Calculated properties

Formula  Space group  Case  Theory  Result
cadmium cyanamide  R3̄m  -  AM05  DOS near EF (about ±0.2 eV) 0.252 states/eV per atom; average Fermi velocity 3.839 10⁵ m/s
cesium hexafluoroiodate(V)  R3̄  -1% biaxial strain in the (10-10) plane  LDA  volume 16 Å³/atom